beryllium-doped GaP with a dopant concentration of 10^17 cm⁻³, annealed at 550 °C after growth at 720 °C, an anion share of 0.3 and a hydrogen partial pressure of 10^−1 bar / VASP (PBEsol with hybrid band edges) (remark: an upper limit) / log10 of the compensating charge density in e/cm³ 12
magnesium-doped CuAlO2 containing 50 mol% CuGaO2, with a dopant concentration of 10^19.9 cm⁻³, after growth in 10^−2 bar of hydrogen at 700 °C, copper share 1 and anion share 0.6 followed by annealing at 600 °C / our DFT code (r²SCAN) (remark: hydrogen from H2 or its compound with the anion, whichever gives it the lower chemical potential; an upper limit) / log10 of the compensating charge density in e/cm³ 12
Nb-doped MoTe2 (10^20.46 cm⁻³) grown at 800 °C with an anion share of 0.4 / our DFT code (r²SCAN) (remark: an upper limit) / log10 of the compensating charge density in e/cm³ 12
Be-doped BAs (10^19 cm⁻³) grown at 900 °C with an anion share of 1 / VASP (PBEsol) (remark: an upper limit) / log10 of the compensating charge density in e/cm³ 12
Ga-doped (10^19.5 cm⁻³) SiGe with x_Ge = 20% and a growth temperature of 800 °C / our DFT code (r²SCAN) (remark: an upper limit) / log10 of the compensating charge density in e/cm³ 12
solid solution of 15 mol% WS2 in MoS2, P-doped at a level of 10^17.95 cm⁻³, after growth at 650 °C with anion share 0.67 / VASP (PBEsol with hybrid band edges) (remark: an upper limit) / log10 of the compensating charge density in e/cm³ 12
Be-doped GaAs (10^18.3 cm⁻³) grown at 600 °C with an anion share of 0.5 / our DFT code (r²SCAN) (remark: an upper limit) / log10 of the compensating charge density in e/cm³ 12
nitrogen-doped Cu2O with a dopant concentration of 10^18 cm⁻³, annealed at 400 °C after growth at 1100 °C, an anion share of 1 and a hydrogen partial pressure of 10^−2 bar / HSE06 defect energies in mass-action equilibrium (remark: hydrogen from H2 or its compound with the anion, whichever gives it the lower chemical potential) / log10 of the compensating charge density in e/cm³ 15.61
Ge, doped with 10^17.3 cm⁻³ Ga, grown at 800 °C / VASP (PBEsol with hybrid band edges) (remark: an upper limit) / log10 of the compensating charge density in e/cm³ 12
niobium-doped WSe2 with a dopant concentration of 10^19.6 cm⁻³, annealed at 425 °C after growth at 900 °C, an anion share of 0.3 and a hydrogen partial pressure of 10^−3.5 bar / HSE06 defect energies with mass action (remark: an upper limit) / log10 of the compensating charge density in e/cm³ 12
K-doped SnS (10^18.4 cm⁻³) grown at 370 °C with an anion share of 1 / our DFT code (r²SCAN) (remark: an upper limit) / log10 of the compensating charge density in e/cm³ 12
CuAlO2 doped with magnesium (10^20.3 atoms/cm³) and silver (10^16 atoms/cm³) at a growth temperature of 1000 °C, an anion share of 1 and a copper share of 0.9 / VASP (PBEsol with hybrid band edges) / log10 of the compensating charge density in e/cm³ 18.48 / supersaturation expressed as a chemical potential difference 0.0283 eV